Q: What does r2SCAN+rVV10 give for the reaction Al-O + HF → Al-F + H-O of one molecule with one Al-O bond in vitreous Al2O3 (at one 1.85 Å bond picked for a low transition state, with the attacked Al bonded to 5 O, and the leaving O to 3 Al at angles of 92° and 145° to the bond, before the molecule comes) (remark: a learned potential made the glass)?
A: The Bader atomic charge Q of the attacked aluminum centre is 2.51 e and the AIM charge on the departing oxygen atom is -1.66 e.

Task: estimate the transition-state theory on r2SCAN+rVV10 result for the etch step (*Si)SiF3 + HF(g) → *SiH + SiF4(g) (HF breaking the last Si-Si back bond; once the site has reacted with 2 F2) on Si(100)-(2×1), with one F on each dimer atom (1.18 nm² cell) (remark: this method missed its lab check on barriers).
Answer: log10 of the reaction rate per free site (s⁻¹) from the gas at 1 Torr and 25 °C -17.0, log10 of the reaction rate per free site (s⁻¹) from the gas at 1 Torr and 250 °C -8.7, log10 of the reaction rate per free site (s⁻¹) from the gas at 1 Torr and 600 °C -4.2, log10 k_ads→TS (s⁻¹) at 25 °C, adsorbed state as reactant -11.8, log10 k_ads→TS (s⁻¹) at 250 °C, adsorbed state as reactant -1.6 and log10 k_ads→TS (s⁻¹) at 600 °C, adsorbed state as reactant 3.8

Q: What does ωB97X-D3(BJ) give for the encounter complex of RhCl(PF3) and H2 en route to the oxidative-addition product RhH2Cl(PF3) in the gas phase (in the S = 1 spin state)?
A: The S − ΣS(free reactants) at 298 K, 1 bar is -89.0 J/(mol K), the overall charge on the first reactant's atoms by Hirshfeld (stockholder) partitioning is -0.07 e and the sum of atomic spin populations over the first reactant is 1.94.

Task: estimate the transition-state theory on rev-vdW-DF2//r2SCAN+rVV10 result for the reaction Hf(NMe2)4 → Hf(NMe2)3* + NMe2* (with further changes of bonds; Hf(NMe2)4 = tetrakis(dimethylamido)hafnium) on hydroxylated m-HfO2(-111) (2.3 terminal OH/nm², 2.3 bridging OH/nm²) (lateral cell area 1.31 nm², under 10 Pa of gas) (remark: this method missed its lab check on sticking probabilities; with estimated vibrations).
Answer: lg(k/s⁻¹) for the reaction starting from the adsorbed state, 250 °C 5.9

Task: estimate the HSE06-D3//r2SCAN+rVV10 result for trimethyl(pyrrolidino)silane adsorbed on hydroxylated anatase TiO2(001), with 4.7 terminal OH per nm² (coverage 0.78 per nm², reacted: SiC7H18N (with H from the surface, unbound)) (remark: not checked against measurements; the real surface's reconstruction is left out; other products may be lower).
Answer: energy change on reactive adsorption of the gas-phase molecule (negative if exothermic) -1.53 eV

Task: estimate the rev-vdW-DF2 result for *CH3CH(CH3)NC(CH3)O → *CH3C(CH3)NC(CH3)O + *H over Cu(111).
Answer: transition-state C–H bond length for the bond being broken 2.01 angstrom, magnitude of the imaginary frequency at the transition state in the rigid-slab approximation 608 1/cm, Bader charge on the adsorbate in the transition state (net) -0.56 e and ZPE(TS) − ZPE(reactant state) -0.21 eV

Task: estimate the RPBE on rescaled r2SCAN geometries result for F bound to the Al vacancy in Ru2Al3 [I4/mmm] (energetically most favorable Al site) (remark: not checked against measurements).
Answer: base-10 logarithm of the number of vacancies per host atom needed to bind half of the fluorine atoms at 100 °C -22.9, base-10 logarithm of the number of vacancies per host atom needed to bind half of the fluorine atoms at 400 °C -12.9 and base-10 logarithm of the number of vacancies per host atom needed to bind half of the fluorine atoms at 800 °C -8.3

Q: What does RPBE//rev-vdW-DF2 give for *CHNH2 → *CNH2 + *H over Rh(111) (remark: not checked against measurements)?
A: The energy of reaction with all species adsorbed separately is -0.53 eV.

Task: estimate the ωB97M-V without VV10//ωB97X-D3(BJ) result for gaseous SnCl2(NMe2)2 (name: dichlorobis(dimethylamido)tin) (remark: not checked against measurements).
Answer: electronic contribution to the mean static polarizability 19.9 Å^3

Q: What does B2GP-PLYP-D3(BJ)//ωB97X-D3(BJ) give for the gas-phase dissociative ionization e⁻ + C3H8 → iPr⁺ + H + 2 e⁻ (parent molecule: propane) (remark: this method's mean absolute error is over its lab check's limit)?
A: The thermochemical onset at 0 K is 11.39 eV.

Task: estimate the B2GP-PLYP-D3(BJ)//ωB97X-D3(BJ) result for the gas-phase ion-pair formation e⁻ + TeH(NEtMe) → Te(NEtMe)⁺ + H⁻ + e⁻ (remark: not checked against measurements; a ground state's spin is unsure).
Answer: thermochemical onset at 0 K 9.20 eV

Q: What does DFT-r2SCAN give for the coherent (111) twin boundary in ZnTe [F-43m] (rotation twin, p = 10×10²⁰ cm⁻³) (remark: not checked against measurements)?
A: The planar fault energy is 11.6 mJ/m².

Q: What does ωB97M-V//ωB97X-D3(BJ) give for the gas-phase reaction e + SbBr3 → SbBr2 + Br⁺ + 2e (remark: not checked against measurements)?
A: The thermochemical onset at 0 K is 14.35 eV.

Q: What does rev-vdW-DF2 give for Ir(CH2CHCH2)2 adsorbed on Ir(111)?
A: The shortest adsorbate-surface Ir-Ir bond length is 2.45 angstrom, the shortest interfacial C–Ir bond, adsorbate C to surface Ir is 2.13 angstrom, the d_max(Ir-C) within the adsorbate is 2.17 angstrom and the longest C–C bond in the adsorbed species is 1.50 angstrom.

Q: What does ωB97X-D3(BJ) give for gaseous CaF2⁺ (doublet, cation of: calcium difluoride)?
A: The Hirshfeld charge q(Ca) is 1.32 e, the charge on each fluorine atom by Hirshfeld partitioning is -0.16 e, the unpaired spin population on calcium from Hirshfeld analysis is -0.01 and the spin population (Hirshfeld) of each fluorine atom is 0.51.

Task: estimate the ωB97M-V/SMD//B3LYP-D4 result for OH⁻-induced splitting of GeH(GeH3)(SiH3)-SiH3 (SiGe model cluster) at its Ge–Si bond under aqueous conditions (adduct-free direct pathway, 1 M etchant, 3 added explicit waters) (remark: this method missed its lab check).
Answer: electronic energy of the reactant complex relative to the isolated reactants -23.7 kJ mol⁻¹, electronic energy of the intermediate (bond cleaved, new group on the center) relative to the separated reactants 51.7 kJ mol⁻¹, relative electronic energy of TS2 (H transfer, separated reactants as zero) 75.2 kJ mol⁻¹ and Eel(product complex) − Eel(separated reactants) -16.7 kJ mol⁻¹

Task: estimate the DFT-r2SCAN result for NbN [Fm-3m] (in tension along [100], other stresses relaxed) (remark: in r2SCAN the structure is unstable, or nearly so, even before it's strained).
Answer: tensile Cauchy stress σ at a strain of 1% 6.02 GPa, tensile Cauchy stress σ at a strain of 2.5% 13.4 GPa, tensile Cauchy stress σ at a strain of 5% 22.1 GPa, tensile Cauchy stress σ at a strain of 7.5% 26.8 GPa, tensile Cauchy stress σ at a strain of 10% 29.6 GPa and tensile Cauchy stress σ at a strain of 12.5% 30.3 GPa

Task: estimate the PBE0-D3(BJ)//ωB97X-D3(BJ) result for gaseous Ni(vtms)(CO)2 (name: dicarbonyl(vinyltrimethylsilane)nickel) (remark: not checked against measurements; the double hybrid and the other functionals disagree).
Answer: ionisation energy (vertical) 7.74 eV and adiabatic ionization energy 7.31 eV

Task: estimate the transition-state theory on optB88-vdW//r2SCAN+rVV10 result for Si2Cl6 adsorbed on amorphous SiO2 with 4.1 OH/nm² (lateral cell area 1.45 nm², under 10 Pa of gas) (remark: not checked against measurements; one patch of a glass that a learned potential made; the slab has a lower form).
Answer: log₁₀ of the equilibrium fractional surface coverage of the undissociated molecule at 250 °C, reactions excluded -4.1

Task: estimate the r2SCAN+rVV10 result for a vacuum-separated Hf0.5Zr0.5O2 (111) slab containing 5 cation planes and constructed from the non-centrosymmetric orthorhombic structure (space group Pca2_1) (c-axis polarization, alternating hafnium and zirconium planes, H2O uptake of 3 per 45 Å² per side) (remark: this method missed its lab check; includes the effect of the field from its faces' net charge).
Answer: reaction energy per H2O taken up by the bare film (negative if exothermic) -1.437 eV

Task: estimate the a collision-limit estimate on ωB97M-V//PBE0-D3(BJ) result for the gas-phase reaction GaCl(OiPr)2 → GaCl(OiPr) + OiPr (remark: not checked against measurements).
Answer: log10 of an upper bound on the high-pressure rate constant in s⁻¹ at 200 °C -20.4, log10 of an upper bound on the high-pressure rate constant in s⁻¹ at 300 °C -13.3 and log10 of an upper bound on the high-pressure rate constant in s⁻¹ at 400 °C -8.4

Task: estimate the r2SCAN with semicore states result for an In atom (bonded to 5 O at 2.14 to 2.32 Å) in amorphous indium gallium zinc oxide with an atomic ratio of In:Ga:Zn = 5:1:6 (defect-free, melt-quenched sample 4) (remark: such values missed their lab check, which had only other elements; a learned potential made the glass).
Answer: indium-115 quadrupolar coupling C_Q 199 MHz

Q: What does r2SCAN+rVV10 on rescaled rev-vdW-DF2 geometries give for outward migration of fluorine at Mo(110) (1.8 F atoms/nm², from its most stable site 2.15 to 4.3 Å deep to that on the surface) (remark: not checked against measurements)?
A: The ZPE-uncorrected overall barrier is 0.92 eV.

Task: estimate the transition-state theory on r2SCAN+rVV10 result for (cyclopentadienyl)trimethoxohafnium adsorbed on a full inhibitor layer of bis(dimethylamino)dimethylsilane (bound by SiMe2(NMe2)2 → SiC6H17N2* + ½ H2; 1.9 per nm²), less one molecule per cell, on bare Ru(0001) surface (surface cell area 1.57 nm²) (remark: not checked against measurements; with estimated vibrations).
Answer: molecular desorption activation energy from the local Arrhenius slope at 250 °C 1.76 eV, log10(ν_des / s⁻¹) for desorption of the intact molecule at 250 °C 23.1, log10[k_des,mol (s⁻¹)] at 150 °C 2.0, log10[k_des,mol (s⁻¹)] at 250 °C 6.1 and log10[k_des,mol (s⁻¹)] at 350 °C 8.8